First-principles data

With ωB97M-V//ωB97X-D3(BJ), we obtain for the gas-phase dissociation WF5(OEt)⁺ → WF5⁺ + OEt (remark: not checked against measurements; a structure keeps a stray imaginary mode; the ion is at best metastable) a ΔE_diss(0 K) of 2.11 eV.
Calculations on the reaction H2* → 2 H* on Al-terminated θ-CuAl2(001) precovered with 9.6 Cl per nm² (slab cell with a surface area of 1.46 nm²) with harmonic transition-state theory on RPBE//rev-vdW-DF2 (remark: the surface itself rearranges; the layer has a lower arrangement that the search missed; the saddle has no imaginary mode on a rigid slab; may include a further rebuilding of the surface; DFT didn't follow the whole path) yield a base-10 logarithm of the forward reaction rate constant in s⁻¹ at 200 °C of -1.7, a base-10 logarithm of the forward reaction rate constant in s⁻¹ at 300 °C of 0.4, a base-10 logarithm of the forward reaction rate constant in s⁻¹ at 400 °C of 1.8 and a common logarithm of the rate constant of the back reaction in s⁻¹ per site, at 300 °C and unit coverages of 2.1.
Calculations on the transition state of the gas-phase protolysis Ni(CH2CHCH2)Cp + CH3OH → Ni(CH3O)Cp + CH3CHCH2 (on the singlet potential energy surface) with ωB97X-D3(BJ) (remark: spin-contaminated) yield an imag. freq. (abs. value) of 1419 cm⁻¹, a Hirshfeld charge of the first reactant fragment of 0.04 e and a magnitude of the net spin population on the first reactant's atoms of 0.02.
With HSE06 on r2SCAN+rVV10 geometries, we obtain for ZrO2:Ba (Pca2₁, 3.12% cation-site substitution, 1.56% of O sites vacant for charge balance) (polar-phase (001) in-plane lattice, ε_∥ = -2%, this phase in its lowest-energy epitaxial orientation, single quasirandom Zr31BaO63 supercell) (remark: not checked against measurements) an energy difference from the polar Pca2_1 film, E − E_film(Pca2_1) of -20.3 meV per formula unit.
With rev-vdW-DF2, we obtain for HfNCl adsorbed on Hf/N-terminated HfN(100) a total net Bader charge summed over the adsorbate atoms of -0.90 e, an adsorption-induced work function change at a coverage of one adsorbate per 1.03 nm² of 0.97 eV and a highest-frequency harmonic mode of the adsorbate of 723 cm⁻¹.
With r2SCAN-D4//ωB97X-D3(BJ), we obtain for the gas-phase dissociative electron attachment e⁻ + Hf(NMe2)3(OEt) → Hf(NMe2)2(OEt) + NMe2⁻ (remark: not checked against measurements) a thermochemical threshold E_th(0 K) of 3.42 eV.
With RPBE//r2SCAN+rVV10, we obtain for the etch reaction 1/2 In2O3(s) + 3 HCl(g) + DME(g) → InCl3(DME)(g) + 1.5 H2O(g) (DME = 1,2-dimethoxyethane) of In2O3 bulk (space group Ia-3) (remark: only r2SCAN+rVV10 has a lab check's verdict; the last uptake includes an O atom's return to its site) a net reaction energy per atom removed of -1.66 eV.
With DFT (r2SCAN), we obtain for a Si vacancy near the interface of SiO2 on the polar faces of 4H-SiC (model 4) (site bound to 4 C in 4H-SiC, 3.8 Å from interface 2, where its (000-1) carbon face meets SiO2) (remark: one site in one model; the defect moves or rebonds away from this site; the same calculation in HSE06 missed its lab check) a +2/+1 trap level above the valence band edge of 4H-SiC of 0.86 eV, a +1/0 trap level above the valence band edge of 4H-SiC of 1.65 eV and a 0/-1 trap level above the valence band edge of 4H-SiC of 1.19 eV.
Calculations on Ge–H bond scission by OH⁻(aq) in the Ge(GeH3)(OH)2-H cluster model of germanium (plus 3 explicit H2O, etchant conc. 1 M, proceeding associatively) with PBE0-D3(BJ)/SMD//B3LYP-D4 (remark: this method missed its lab check; the change with temperature is unreliable; ωB97M-V's barriers for Ge and SiGe are far above those from measured etch rates) yield a log10 of the pseudo-first-order Eyring rate constant per bond in s⁻¹ at 80 °C and 1 mol/L etchant of -2.7.
Calculations on shear displacement of 1/3[11-20] across the (0001) slip plane in AlCTi2 (space group P6_3/mmc) (d = 2.28 Å between the atomic planes on either side of the cut) with RPBE on r2SCAN geometries (remark: not checked against measurements) yield a γ_us (normal and lateral relaxation) of 673 mJ/m².
With RPBE on rescaled rev-vdW-DF2 geometries, we obtain for a substitutional Hf atom in the top layer of Ru(0001) (remark: the same calculation in rev-vdW-DF2 missed its lab check on pure metals) an E_f(Hf_Ru) with respect to solid Hf and Ru of -1.46 eV and an E_segr from a like site at 4.2 Å depth to this site (negative if exothermic) of -0.96 eV.
With transition-state theory on r2SCAN+rVV10, we obtain for the reaction [C5H9O2]* + Mo(CO)6 → [C5H9O2]Mo(CO)5* + CO at a full inhibitor layer of pivalic acid (bound by tBuCOOH + OH* → C5H9O2* + H2O; 2.8 per nm²), less one molecule per cell, on amorphous SiO2 with 4.1 OH per 100 Å² of surface (supercell area 1.45 nm², p_gas = 10 Pa) (remark: not checked against measurements; an unconfirmed saddle; one patch of a glass that a learned potential made; the separated products may be too high; the slab has a lower form; with estimated vibrations) a log10 of the net rate per site in s⁻¹ at 150 °C, ignoring competing reactions of -8.5, a log10 of the net rate per site in s⁻¹ at 250 °C, ignoring competing reactions of -6.9 and a log10 of the net rate per site in s⁻¹ at 350 °C, ignoring competing reactions of -5.7.
With PBE0-D3(BJ)//ωB97X-D3(BJ), we obtain for dissociative electron attachment to gas-phase SiHF2Br yielding SiHF2⁻ + Br (remark: not checked against measurements) a thermochemical threshold E_th(0 K) of 2.53 eV.
With ωB97X-D3(BJ), we obtain for gaseous AlMe2(OAc)⁺ (doublet, cation of: (acetato)dimethylaluminium) a shortest central atom–ligand distance d(Al–C) of 1.925 Å, a longest center-to-ligand Al–C distance of 2.210 Å, a centre-to-ligand Al–O distance of 1.841 Å, a C–Al–C angle of 101 °, a smallest C–Al–O bond angle of 106 ° and a largest C–Al–O bond angle of 134 °.
With r2SCAN+rVV10, we obtain for one N2 molecule in H12Si108 model of a-Si:H with 10% H (TS geometry, diffusion bottleneck of a single cell, 11-atom Si ring, center 1.28 Å from the nearest atom of the guest-free host, shortest contact d(N–H) = 2.22 Å) (remark: a learned potential made the glass; for the intact gas, which may also react with the glass; the gas is partly an ion, which semilocal DFT favours) a highest harmonic normal-mode frequency of the gas species with the glass network fixed of 2230 cm⁻¹, a 2nd largest harmonic wavenumber of the guest species with the host immobilized of 320 cm⁻¹, a 3rd highest harmonic frequency of the guest (host atoms fixed) of 300 cm⁻¹, a 4th highest harmonic frequency of the guest (host atoms fixed) of 250 cm⁻¹ and a 5th highest harmonic frequency of the guest (host atoms fixed) of 170 cm⁻¹.
Calculations on rock-salt Al0.67Sc0.33N with 12.5% of the cations replaced by Zn and 4.17% of the N atoms removed for charge neutrality (no applied stress, one SQS realization with cell contents Al26Sc16Zn6N46) with HSE06 on r2SCAN+rVV10 geometries (remark: this method missed its lab check) yield a calculated bandgap energy (counting any defect levels) of 1.91 eV.
Calculations on beta-PdZn (space group P4/mmm) (orientation-averaged, single crystal, diffuse surface scattering (p = 0)) with RPBE + a Boltzmann size-effect model (remark: not checked against measurements; its bulk resistivity comes from a calculation that missed its lab check) yield a line resistivity at 295 K (5 nm CD, aspect ratio 1) of 30.3 micro-ohm cm, a line resistivity at 295 K (10 nm CD, aspect ratio 1) of 17.5 micro-ohm cm, a line resistivity at 295 K (20 nm CD, aspect ratio 1) of 10.9 micro-ohm cm and a line resistivity at 295 K (50 nm CD, aspect ratio 1) of 6.96 micro-ohm cm.
With ωB97M-V//ωB97X-D3(BJ), we obtain for the gas-phase ion-pair formation e⁻ + HtBu-amd → (CH3)3CNHC(CH2)NC(CH3)3⁺ (rearranged) + H⁻ + e⁻ (parent molecule: N,N'-di-tert-butylacetamidine) (remark: not checked against measurements) a thermochemical threshold E_th(0 K) of 9.07 eV.
With HISS, we obtain for an O vacancy near the interface of amorphous HfO2 on amorphous InGaZn4O7 (3.7 Å into the amorphous HfO2 from interface 1, at a site bonded to 3 Hf, Fermi level at the VBM of amorphous InGaZn4O7, against O2 molecules) (remark: one site in one model; the defect moves or rebonds away from this site; not converged with the cell's size; a lower structure may be missing; not checked against measurements) a formation energy of the defect with charge q = +2 of -4.22 eV.
Calculations on Si adatom on free-standing monolayer 2H-WSe2 with r2SCAN+rVV10 yield an equilibrium charge state at midgap of 0.00 e.
Calculations on the band of the bend of OH bonded to two Hf (mixed with the skeletal bend at OH bonded to two Hf; antisymmetric Hf-O stretch of OH bonded to two Hf; the 5th highest in wavenumber of 5 such; one mode per cell) at the reacting site after the step O-H* + HfCl4 → O-HfCl3* + HCl on hydroxylated monoclinic HfO2(001), with 7.6 bridging OH per nm² (1.1 nm² cell) with DFT (PBEsol) (remark: not checked against measurements; the product may have lower forms; less sure, as it couples to atoms that were held; rough, from few k-points) yield a total in-plane IR intensity per cell (both components added) of 130 km/mol.
Calculations on a single Ru adatom on Cu(111) with Ni in a quarter of its top layer with r2SCAN+rVV10 (remark: not checked against measurements; the added element's arrangement is assumed) yield an E_d (hopping, easiest direction) of 0.577 eV.
With r2SCAN-D4//ωB97X-D3(BJ), we obtain for the gas-phase dissociative ionization e⁻ + Zn(OAc)2 → Zn(OAc)⁺ + OAc + 2 e⁻ (remark: not checked against measurements) a thermochemical threshold E_th(0 K) of 12.18 eV.
Calculations on F_i in a-In-Ga-Zn-O (In:Ga:Zn = 5:1:3) (fluoride site at q = -1, bond lengths F–In 2.23 and 2.23 Å, F–Zn 2.38 Å, E_F at the CBM, relative to ½F2) with HSE06 (relaxed in HSE06) (remark: a learned potential made the glass; not checked against measurements; one site in one model) yield a formation energy at charge -1 of -2.76 eV.